HISS predicts that the $\mathrm{H_{i}}$–$\mathrm{In_{Hf}}$ complex in baddeleyite-type hafnium(IV) oxide (net spin 1 μB at charge +1 and 0 μB at charge 0) (remark: the host also self-traps holes; from an extrapolated curve; such barriers missed their lab check, and real ones can be far lower) has a hole capture barrier E$_b$ (classical, CCD, initial charge state q = 0) of 0.06 eV and a Marcus activation energy for hole capture by the defect in charge state 0 of 0.07 eV.
r2SCAN+rVV10 predicts that an O atom (in CO; bonded to C) of reacted COS (split into CO (on Co) and S (on Co)) on bare Co(0001) (coverage 1.19 per nm²) (remark: other products may be lower) has a d_O-C of 1.18 Å and a height relative to the topmost heavy atom of the surface before adsorption of 2.6 Å.
ωB97M-V//r2SCAN+rVV10 predicts that the reaction La* + 3 HCl(g) + 2 NH3(g) → La vacancy holding 3 H + LaCl3(NH3)2(g) at a top La atom (originally bonded to 6 O) on pristine hexagonal La$_2$O$_3$(0001) (1.20 nm² cell) (remark: not checked against measurements) has an energy of the overall reaction per atom removed of -3.27 eV.
HISS gives the $\mathrm{Sn_{Si}}$–$\mathrm{Al_{Si}}$ complex in alpha-quartz silicon(IV) oxide in P3$_2$21, #154 (net spin 0 μB at charge -1 and 1 μB at charge -2) (remark: the same atoms are lower as another defect; the pair isn't bound at some charges; such values missed their lab check) a vertical photoionisation energy for electron release from charge state -2 of 2.93 eV and a vertical optical emission energy, defect to valence band, charge -2 before capture of 6.04 eV.